DFT results

## Ca2Cu4MgSi3 in #21, Y-on-Ca substitution, 1 in every 6 substituted
PET-OMAD-S (machine-learned potential) results
substitutional energy: -0.91 eV

## SrMgAlSn2 in I-4m2, Ga substituting for Sn, 1 in 10
r2SCAN+SOC results
remark: doubtful: it includes the strain energy of another functional's geometry
substitutional energy: -0.01 eV

## Pd4Si3Sr2Zn in #115, Bi-on-Si substitution (4-fold site), 1 in every 12 substituted
r2SCAN-L results
remark: doubtful: it includes the strain energy of another functional's geometry
substitutional energy: 0.19 eV

## Au3FrSe2 in #164, Ag-on-Au substitution, 1 in every 18 substituted
PET-MAD-S 1.6+D3(BJ) (machine-learned potential) results
remark: doubtful: it relaxed to a cell whose proportions differ from the given one's by over 8%
substitutional energy: -0.04 eV

## B2 VRu in Pm-3m, Ir substituting for V, 1 in 16
PET-OMat-S (machine-learned potential) results
substitutional energy: 0.17 eV

## Mg2Rh5ZnB2 in P4/mbm, Cd substituting for Mg, 1 in 8
AM05 results
remark: doubtful: it includes the strain energy of another functional's geometry
substitutional energy: 1.02 eV

## IrOTi3 in #63, Ru-on-Ir substitution, 1 in every 6 substituted
r2SCAN results
substitutional energy: 0.73 eV

## Nb3Si2 in #127, Ga-on-Nb substitution (4-fold site), 1 in every 18 substituted
MACE-MPA-0 (machine-learned potential) results
substitutional energy: 1.72 eV

## Ti6Pt7Al16 in Fm-3m, Hf substituting for Ti, 1 in 6
HSE06 results
substitutional energy: -0.33 eV

## Ge4Ir in #152, Mo-on-Ir substitution, 1 in every 6 substituted
PET-OMat-S (machine-learned potential) results
substitutional energy: 1.79 eV

## delafossite CuInO2 in #166, Mo-on-Cu substitution, 1 in every 7 substituted
GAM results
substitutional energy: 2.18 eV

## Ni5CuGe2 in Pbam, Si substituting for Ge, 1 in 8
HSE06 results
substitutional energy: -0.54 eV

## O5TaV in #62, Zn-on-vanadium substitution, 1 in every 4 substituted
r2SCAN+rVV10 results
remark: doubtful: it includes the strain energy of another functional's geometry
substitutional energy: 10.11 eV

## Nb3WC4 in R-3m, Mo substituting for W, 1 in 4
PET-OMAD-S (machine-learned potential) results
substitutional energy: -0.16 eV

## Au2BaO2 in #70, La-on-Ba substitution, 1 in every 6 substituted
PBEsol results
substitutional energy: 0.19 eV

## S3Sc2 in #70, Co-on-Sc substitution (site 2 of 2), 1 in every 16 substituted
SevenNet-l3i5 (machine-learned potential) results
substitutional energy: 5.38 eV